First-principles data

- α-cristobalite SiO2(101) with 4.9 single silanols per nm², surface O atom (bonded to H and Si, and to Sn of the adsorbate; donating an H bond to O; 0.1 Å below the adsorbate-free surface's top heavy atom) beside the adsorbed product of the step Sn-O-H* + Hf(NMe2)4 → Sn-O-Hf(NMe2)3* + HNMe2 (earlier: SnCl4 binds at O-H and loses Cl as HCl, then H2O replaces the grafted group's Cl with OH, releasing HCl (three times)), coverage 0.61 per nm²: HSE06 ΔSCF on r²SCAN+rVV10 geometries (remark: its lab check passed, but had no case like this; the product may have lower forms) O 1s binding energy (referenced to the vacuum level of the adsorbate-free surface, calibrated to one measured line) 539.41 eV, O 1s binding energy shift relative to the substrate peak 1.46 eV